Simulation summary

Task: estimate the PBE result for Al2Mg2O5 in P-1 (remark: doubtful).
Answer: hole mass (harmonic mean over directions) 2.342 m_e

Q: What does PBEsol give for ordered Ge0.4Si0.6 in Cm?
A: The hole mass (harmonic mean over directions) is 0.163 m_e.

Task: estimate the PBEsol result for SnAl2BaO6 in R32 (pressure: 3 GPa) (remark: doubtful: the gap is so narrow that the bands may be inverted).
Answer: hole mass (harmonic mean over directions) 0.975 m_e

Q: What does GLLB-SC give for ScInO3 in P3m1 (+2.4% equibiaxial strain in (11-20)) (remark: doubtful)?
A: The hole mass (harmonic mean over directions) is 1.574 m_e.

Task: estimate the r²SCAN+rVV10 result for HfY2GeO7 in Cm (pressure: 10 GPa).
Answer: hole mass (harmonic mean over directions) 4.299 m_e

Q: What does PBE give for Be2YN2Cl in P-6m2 (on the lattice of Be2ScN2Cl) (remark: doubtful)?
A: The hole mass (harmonic mean over directions) is 1.009 m_e.

Task: estimate the PBE result for BaSrF2Cl2 in Imma (+0.5% uniaxial strain along [010]).
Answer: hole mass (harmonic mean over directions) 1.505 m_e, energy relative to the unstrained cell 0.051 meV/atom and uniaxial stress, positive in tension 0.242 GPa

Q: What does LDA give for Sr3Ga2O5Cl2 in I4/mmm (on the lattice of Ca3Ga2O5Cl2)?
A: The hole mass (harmonic mean over directions) is 1.454 m_e.

Task: estimate the r2SCAN result for C2Si3O10 in C2 (remark: doubtful).
Answer: hole mass (harmonic mean over directions) 4.191 m_e

Q: What does PBEsol give for WSnO5 in Cm (pressure: 10 GPa) (remark: doubtful)?
A: The hole mass (harmonic mean over directions) is 5.006 m_e.

Q: What does PBE give for ordered Ga0.5Al0.5P in R3m (under +2.4% shear between [0001] and [1-100]) (remark: doubtful: the cell may not be fully relaxed)?
A: The hole mass (harmonic mean over directions) is 0.284 m_e, the energy relative to the unstrained cell is 1.631 meV/atom and the shear stress is 1.017 GPa.

Task: estimate the PBE+D3(BJ) result for Mo3WS4Se4 in Cm (uniaxial strain ∥ [001]: +4.5%, transverse dimensions constant).
Answer: hole mass (harmonic mean over directions) 0.734 m_e, energy relative to the unstrained cell 22.00 meV/atom and uniaxial stress, positive in tension 8.019 GPa

Task: estimate the r2SCAN result for vacancy-ordered double perovskite SnRb2Cl6 (uniaxial strain ∥ [110]: +3%, transverse dimensions constant) (remark: doubtful).
Answer: hole mass (harmonic mean over directions) 1.662 m_e

Q: What does GFN1-xTB (tight binding) give for SnSi5C6 in P3m1?
A: The hole mass (harmonic mean over directions) is 1.214 m_e, the shear modulus (Hill average) is 124.3 GPa, the Young's modulus (Hill average) is 309.1 GPa, the elastic constant C11 is 397.1 GPa and the elastic constant C12 is 127.8 GPa.

Task: estimate the PBEsol result for CrKAs2S7 in C2 (+2.4% (001) biaxial strain, out-of-plane dimension fixed) (remark: doubtful).
Answer: hole mass (harmonic mean over directions) 2.821 m_e

Task: estimate the revPBE result for TlO4Cl in F-43m (+2.25% (110) biaxial strain, out-of-plane dimension fixed) (remark: doubtful).
Answer: hole mass (harmonic mean over directions) 3.844 m_e

Task: estimate the PBEsol+D3(BJ) result for MgO in Fm-3m (+3% uniaxial strain along [111]).
Answer: hole mass (harmonic mean over directions) 0.843 m_e, energy relative to the unstrained cell 8.759 meV/atom and uniaxial stress, positive in tension 10.10 GPa

Q: What does PBE give for Ti2ZrPb3O9 in P4mm?
A: The hole mass (harmonic mean over directions) is 0.622 m_e, the shear modulus (Hill average) is 31.49 GPa, the Young's modulus (Hill average) is 80.13 GPa, the elastic constant C11 is 174.3 GPa and the elastic constant C12 is 76.69 GPa.

Q: What does r2SCAN give for B4N3P in Cm (+0.75% equibiaxial strain in (001))?
A: The hole mass (harmonic mean over directions) is 0.352 m_e, the energy relative to the unstrained cell is 1.551 meV/atom and the mean in-plane stress, positive in tension is 4.916 GPa.

Q: What does LAK give for Y2O2Se in P-3m1 (+1% uniaxial strain along [0001])?
A: The hole mass (harmonic mean over directions) is 0.715 m_e, the energy relative to the unstrained cell is 0.820 meV/atom and the uniaxial stress, positive in tension is 1.616 GPa.

Q: What does WC give for Sc3InO6 in Cm?
A: The hole mass (harmonic mean over directions) is 2.899 m_e.

Task: estimate the PBE result for Ge3Si3N8 in P-6 (+0.5% biaxial strain in the (0001) plane) (remark: doubtful).
Answer: hole mass (harmonic mean over directions) 3.545 m_e

Q: What does rev-vdW-DF2 give for ordered MoSe0.25Te1.75 in P3m1 (under uniaxial strain of -0.5% in the [1-100] direction)?
A: The hole mass (harmonic mean over directions) is 1.527 m_e, the energy relative to the unstrained cell is 0.265 meV/atom and the uniaxial stress, positive in tension is -0.617 GPa.

Q: What does LDA give for Sn2K2Se5 in C2/c (pressure: 3 GPa)?
A: The hole mass (harmonic mean over directions) is 0.718 m_e.